First-principles data

Task: estimate the DFT-r2SCAN result for SmScHgTl (space group F-43m, no. 216).
Answer: net magnetic moment excluding 4f moments 0.90 μB per formula unit, μ₀M (excl. 4f moments) 0.11 T and percent spin polarization at the Fermi level excluding 4f moments 2